Calculated properties

HSEsol run on cesium germanium trichloride (space group Cmc21) finished: theoretical energy gap = 4.70 eV